With HSEsol, we obtain for RuInO$_4$ (space group P2/c) (remark: not the ground state) a net moment of 0.50 μB per atom.
With HISS, we obtain for the (010) surface of Sc2MnNiO6 (space group P21/c) (5.3 Å film) (remark: not the ground state) a net moment of 0.50 μB per atom.
Calculations on the (10-10) surface of ZrNbMn4 (space group P-3m1) (8.3 Å film) with r2SCAN yield a net moment of 1.45 μB per atom.
Calculations on TiFe$_3$Al$_2$ (space group P4/mmm) with PBEsol yield a net moment of 0.22 μB per atom.
With PBEsol, we obtain for UPO$_4$Cl (space group Cmcm) a net moment of 0.29 μB per atom.
With r2SCAN, we obtain for the Ta$_2$WMn(110) surface (space group P4/mmm) (6.6 Å thick layer) a net moment of 0.56 μB per atom.
Calculations on the IrRh$_2$Co$_4$(100) surface (space group C2/m) (12.7 Å thick layer) with LDA yield a net moment of 1.03 μB per atom.
With HSE06, we obtain for Mn$_2$PtCu (space group F222) (remark: not the ground state) a net moment of 2.26 μB per atom.
With HISS, we obtain for the K$_2$AuCoO$_4$(010) surface (space group Amm2) (11.1 Å thick layer) a net moment of 0.25 μB per atom.
Calculations on Mn3Ge (space group R-3m) with LDA yield a net moment of 1.51 μB per atom. In the lab, Mn3Ge (D0_22, I4/mmm) shows a saturation moment per atom of 0.23 μB (298 K, composition Mn3.4Ge).
With PBEsol, we obtain for the RhPd$_4$Ni$_4$(110) surface (space group I4/mmm) (5.6 Å thick layer) a net moment of 0.60 μB per atom.
Calculations on the Pu$_3$Ga(111) surface (space group Pm-3m) (7.7 Å thick layer) with LDA (remark: not the ground state) yield a net moment of 3.96 μB per atom.
With TPSS, we obtain for CoPd (space group P-6m2) a net moment of 1.10 μB per atom. Measurements on CoPd (Fm-3m) find a saturation moment per atom of 1.16 μB (extrapolated to 0 K and infinite field, magnetic induction).
Calculations on Co2AgAl4 (space group R-3m) with MS0 yield a net moment of 0.24 μB per atom.
Calculations on Pr$_2$NBi (space group P4/nmm) with r2SCAN yield a net moment of 1.00 μB per atom.
Calculations on the (100) surface of FeRh2Pt (space group I-4m2) (3.8 Å film) with PBEsol+SOC yield a net moment of 1.04 μB per atom.
With r2SCAN, we obtain for the TiW$_2$Mn(110) surface (space group F-43m) (6.5 Å thick layer) (remark: doubtful) a net moment of 0.59 μB per atom.
Calculations on Mn$_5$PtC$_2$ (space group Immm) with PBEsol yield a net moment of 0.76 μB per atom.
Calculations on the (001) surface of MnRhP (space group Pnma) (14.0 Å film) with HSE06 yield a net moment of 1.20 μB per atom.
Calculations on the Ti$_6$CoSe$_2$(10-10) surface (space group P-62m) (17.8 Å thick layer) with r2SCAN yield a net moment of 0.14 μB per atom.
Calculations on the (110) surface of Ca2Ru3O8 (space group C2/m) (5.0 Å film) with HSE06 yield a net moment of 0.15 μB per atom.
With r2SCAN, we obtain for the GdAuSn(10-10) surface (space group P6$_3$mc) (12.1 Å thick layer) a net moment of 2.44 μB per atom.
Calculations on MgCu$_3$O$_4$ (space group Cmmm) with SOGGA yield a net moment of 0.15 μB per atom.
Calculations on a sheet of Mg2MnCl6 (space group C2/m) (2 layers) with r2SCAN yield a net moment of 0.56 μB per atom.
Calculations on the VWPd$_4$(101) surface (space group P4/mmm) (10.6 Å thick layer) with N12 yield a net moment of 0.07 μB per atom.
With HSE06, we obtain for the Co$_3$Si(101) surface (space group I4/mcm) (8.0 Å thick layer) a net moment of 1.25 μB per atom.
Calculations on Ni$_2$Rh$_2$Pd (space group Immm) with HSEsol yield a net moment of 0.89 μB per atom.
Calculations on BaCoSeSO8 (space group Cm) with TM yield a net moment of 0.25 μB per atom.
With MGGAC, we obtain for ScFe4As2 (space group P42/mnm) a net moment of 1.39 μB per atom.
With HSE06, we obtain for Tl$_2$VF$_6$ (space group Fm-3m) a net moment of 0.11 μB per atom.
With PBEsol, we obtain for FePb$_2$ (space group I4/mcm) a net moment of 0.79 μB per atom.
Calculations on CrMo$_2$Co$_5$ (space group Cmmm) with SCAN+rVV10 (remark: doubtful) yield a net moment of 0.26 μB per atom.